Calculated properties

Zr5HfN5 (100) surface (#12), d_slab = 4.8 Å by HSE06 (remark: doubtful: it includes the strain energy of another functional's geometry) => surface energy 3.1 J/m2
Cr8V (110) surface (#139), d_slab = 12.0 Å by LDA (remark: doubtful: it includes the strain energy of another functional's geometry) => surface energy 3.8 J/m2
MgTi4Rh5 (P4/mmm), (110) surface, 6.6 Å film by PBEsol => surface energy 1.8 J/m2
Cu2CoZr (100) surface (#139), d_slab = 5.4 Å by r²SCAN (remark: doubtful: the cells may be in different spin or electronic states, so their differences needn't come from the stated change) => surface energy 1.9 J/m2